First-principles data

1. (101̄0) α-quartz SiO₂ bearing 7.6 vicinal OH groups per nm², etch step (*O)3SiF + HF(g) → (*O)2SiF2 + *OH (HF breaking the Si-O back bond), 1.31 nm² cell: transition-state theory on HSE06-D3(BJ)//r2SCAN+rVV10 (remark: r2SCAN+rVV10 missed its lab check on barriers; a lower path may exist) log₁₀[r(1 Torr, 250 °C)/s⁻¹] for reaction from the gas phase (r per free site) -10.0, log₁₀[r(1 Torr, 600 °C)/s⁻¹] for reaction from the gas phase (r per free site) -5.1, log₁₀[k(25 °C)/s⁻¹] for reaction from the adsorbed complex -19.0, log₁₀[k(250 °C)/s⁻¹] for reaction from the adsorbed complex -5.6, log₁₀[k(600 °C)/s⁻¹] for reaction from the adsorbed complex 1.5
2. unpassivated clean GaAs(110) surface, reaction Bi(CH3)3(g) → Bi(CH3)2* + CH3* (dissociative adsorption; Bi(CH3)2 goes to the As atom and CH3 to the Ga atom) at two bonded surface atoms (bare Ga and bare As), 1.35 nm² cell: transition-state theory on r2SCAN+rVV10 (remark: this method missed its lab check on barriers) log10 of the gas-surface reaction rate in s⁻¹ per free site at a reactant gas pressure of 1 Torr and 400 °C -2.3, log10 of the gas-surface reaction rate in s⁻¹ per free site at a reactant gas pressure of 1 Torr and 550 °C -1.8, log10 of the gas-surface reaction rate in s⁻¹ per free site at a reactant gas pressure of 1 Torr and 700 °C -1.4, lg(k/s⁻¹), adsorbed state → TS, at 400 °C 3.7, lg(k/s⁻¹), adsorbed state → TS, at 550 °C 5.3, lg(k/s⁻¹), adsorbed state → TS, at 700 °C 6.4
3. Si(111), with one H on each top Si atom, etch step (*Si)3Si(CH3) + HCl(g) → (*Si)2SiCl(CH3) + *SiH (HCl breaking the Si-Si back bond), 1.15 nm² cell: transition-state theory on rev-vdW-DF2//r2SCAN+rVV10 (remark: r2SCAN+rVV10 missed its lab check on barriers; a lower path may exist) log₁₀[r(1 Torr, 25 °C)/s⁻¹] for reaction from the gas phase (r per free site) -22.5, log₁₀[r(1 Torr, 250 °C)/s⁻¹] for reaction from the gas phase (r per free site) -11.6, log₁₀[r(1 Torr, 600 °C)/s⁻¹] for reaction from the gas phase (r per free site) -5.6, log₁₀[k(25 °C)/s⁻¹] for reaction from the adsorbed complex -16.1, log₁₀[k(250 °C)/s⁻¹] for reaction from the adsorbed complex -4.3
4. Ge(111), with one F on each top Ge atom, etch step (*Ge)3GeF + MeOH(g) → (*Ge)3Ge(OCH3) + HF(g) (MeOH replacing F), 1.25 nm² cell: transition-state theory on rev-vdW-DF2//r2SCAN+rVV10 (remark: r2SCAN+rVV10 missed its lab check on barriers; the products lie above the transition state) log10 of the rate of passing over the activation barrier in s⁻¹ per available site, gas reactant at 1 Torr, 25 °C 3.6, log10 of the rate of passing over the activation barrier in s⁻¹ per available site, gas reactant at 1 Torr, 250 °C 2.4, log10 of the rate of passing over the activation barrier in s⁻¹ per available site, gas reactant at 1 Torr, 600 °C 1.9, log10 of the rate coefficient in s⁻¹ for crossing the activation barrier from the adsorbed state, 25 °C 6.8, log10 of the rate coefficient in s⁻¹ for crossing the activation barrier from the adsorbed state, 250 °C 9.2, log10 of the rate coefficient in s⁻¹ for crossing the activation barrier from the adsorbed state, 600 °C 10.5
5. bare InAs(110), reaction WF6 → WF5* + F* (dissociative adsorption), 1.57 nm² cell: transition-state theory on r2SCAN+rVV10 (remark: this method missed its lab check on barriers) log10 of the gas-surface reaction rate in s⁻¹ per free site at a reactant gas pressure of 1 Torr and 100 °C -3.2, log10 of the gas-surface reaction rate in s⁻¹ per free site at a reactant gas pressure of 1 Torr and 200 °C -2.3, log10 of the gas-surface reaction rate in s⁻¹ per free site at a reactant gas pressure of 1 Torr and 300 °C -1.6, log10 of the gas-surface reaction rate in s⁻¹ per free site at a reactant gas pressure of 1 Torr and 400 °C -1.1, lg(k/s⁻¹), adsorbed state → TS, at 100 °C 0.3, lg(k/s⁻¹), adsorbed state → TS, at 200 °C 2.9
6. β-phase Ga₂O₃(010) surface after hydroxylation, with areal densities of 5.8 nm⁻² for terminal OH and 5.8 nm⁻² for bridging OH, reaction O-GaEt2* + H2O2 → O-GaEt(OEt)* + H2O (oxidant's insertion; following O-H* + GaEt3 → O-GaEt2* + C2H6; the grafted Ga is bonded to one O and one OH of the surface), 1.37 nm² cell: transition-state theory on r2SCAN+rVV10 (remark: not checked against measurements; a higher saddle may lie on the way; a lower path may exist; a structure isn't fully relaxed; the barrier may be largely the molecule's release from another site) log10 of the gas-surface reaction rate in s⁻¹ per free site at a reactant gas pressure of 1 Torr and 300 °C 1.1, log10 of the gas-surface reaction rate in s⁻¹ per free site at a reactant gas pressure of 1 Torr and 400 °C 1.2, lg(k/s⁻¹), adsorbed state → TS, at 100 °C -2.4, lg(k/s⁻¹), adsorbed state → TS, at 200 °C 0.9, lg(k/s⁻¹), adsorbed state → TS, at 300 °C 3.1, lg(k/s⁻¹), adsorbed state → TS, at 400 °C 4.6
7. bare Si0.5Ge0.5(100), with buckled dimers (p(2×2)), etch step NF3(g) → F (on 1 Si) + NF2 (on 1 Ge) (NF3 breaking its N-F bond), 1.22 nm² cell: transition-state theory on r2SCAN+rVV10 (remark: not checked against measurements; one random arrangement of the alloy) log₁₀[r(1 Torr, 25 °C)/s⁻¹] for reaction from the gas phase (r per free site) 3.8, log₁₀[r(1 Torr, 250 °C)/s⁻¹] for reaction from the gas phase (r per free site) 3.2, log₁₀[r(1 Torr, 600 °C)/s⁻¹] for reaction from the gas phase (r per free site) 3.2, log₁₀[k(25 °C)/s⁻¹] for reaction from the adsorbed complex 10.5, log₁₀[k(250 °C)/s⁻¹] for reaction from the adsorbed complex 11.6, log₁₀[k(600 °C)/s⁻¹] for reaction from the adsorbed complex 12.2
8. mono-H-terminated diamond(100)-(2×1) with one H per dimer atom, etch step (*C)2(*CH)CH + HCl(g) → (*C)(*CH)CHCl + *CH (HCl breaking the C-C back bond), 1.01 nm² cell: transition-state theory on RPBE//r2SCAN+rVV10 (remark: r2SCAN+rVV10 missed its lab check on barriers) log₁₀[r(1 Torr, 25 °C)/s⁻¹] for reaction from the gas phase (r per free site) -71.9, log₁₀[r(1 Torr, 250 °C)/s⁻¹] for reaction from the gas phase (r per free site) -39.9, log₁₀[r(1 Torr, 600 °C)/s⁻¹] for reaction from the gas phase (r per free site) -22.9
9. H₂S-covered zinc-blende ZnS(110) (one H₂S per top Zn), a third of them dissociated into SH and H, etch step *Zn + *SH + HCl(g) → *Zn-Cl + H2S(g) (HCl turning SH into H2S), 1.22 nm² cell: transition-state theory on HSE06-D3(BJ)//r2SCAN+rVV10 (remark: not checked against measurements; the reference surface relaxed to a lower form) log10 of the rate of passing over the activation barrier in s⁻¹ per available site, gas reactant at 1 Torr, 25 °C 0.0, log10 of the rate of passing over the activation barrier in s⁻¹ per available site, gas reactant at 1 Torr, 250 °C 0.9, log10 of the rate of passing over the activation barrier in s⁻¹ per available site, gas reactant at 1 Torr, 600 °C 1.5, log10 of the rate coefficient in s⁻¹ for crossing the activation barrier from the adsorbed state, 25 °C 3.8, log10 of the rate coefficient in s⁻¹ for crossing the activation barrier from the adsorbed state, 250 °C 7.2, log10 of the rate coefficient in s⁻¹ for crossing the activation barrier from the adsorbed state, 600 °C 9.0
10. sixfold-coordinated site on the α-AlF₃ (011̄2) surface, ligand transfer F* + HI → I* + HF, which hands I to a top Al atom (originally bonded to 6 F), 1.92 nm² cell: transition-state theory on ωB97M-V//r2SCAN+rVV10 (remark: r2SCAN+rVV10 missed its lab check on barriers; a higher saddle may lie on the way; the barrier may be largely the molecule's release from another site; the products lie above the transition state) log10 of the rate of passing over the activation barrier in s⁻¹ per available site, gas reactant at 1 Torr, 150 °C -0.7, log10 of the rate of passing over the activation barrier in s⁻¹ per available site, gas reactant at 1 Torr, 250 °C 0.1, log10 of the rate of passing over the activation barrier in s⁻¹ per available site, gas reactant at 1 Torr, 350 °C 0.6, log10 of the rate coefficient in s⁻¹ for crossing the activation barrier from the adsorbed state, 150 °C 0.9, log10 of the rate coefficient in s⁻¹ for crossing the activation barrier from the adsorbed state, 250 °C 3.3, log10 of the rate coefficient in s⁻¹ for crossing the activation barrier from the adsorbed state, 350 °C 4.9
11. H-covered 3C-SiC(001)(2×1), reaction SiH4(g) + H* → SiH3* + H2(g) (exchange with a surface group; the molecule's Si atom gives one of its own H atoms to the leaving group, and takes the surface's) at a surface Si atom, 1.52 nm² cell: transition-state theory on ωB97M-V//r2SCAN+rVV10 (remark: not checked against measurements) log10 of the gas-surface reaction rate in s⁻¹ per free site at a reactant gas pressure of 1 Torr and 1100 °C -2.5, log10 of the gas-surface reaction rate in s⁻¹ per free site at a reactant gas pressure of 1 Torr and 1350 °C -1.1, log10 of the gas-surface reaction rate in s⁻¹ per free site at a reactant gas pressure of 1 Torr and 1600 °C -0.1
12. H-covered 2×2 In₀.₅Ga₀.₅P(001) surface, reaction SiH4(g) + H* → SiH3* + H2(g) (exchange with a surface group; the molecule's H atom bonds to the surface group's H atom, and the rest of the molecule stays on the surface) at a surface P atom, one H on each dimer, 1.28 nm² cell: transition-state theory on HSE06-D3(BJ)//r2SCAN+rVV10 (remark: not checked against measurements; one random arrangement of the alloy) log10 of the gas-surface reaction rate in s⁻¹ per free site at a reactant gas pressure of 1 Torr and 400 °C -3.5, log10 of the gas-surface reaction rate in s⁻¹ per free site at a reactant gas pressure of 1 Torr and 550 °C -2.2, log10 of the gas-surface reaction rate in s⁻¹ per free site at a reactant gas pressure of 1 Torr and 700 °C -1.2, lg(k/s⁻¹), adsorbed state → TS, at 400 °C 2.6, lg(k/s⁻¹), adsorbed state → TS, at 550 °C 4.3, lg(k/s⁻¹), adsorbed state → TS, at 700 °C 5.5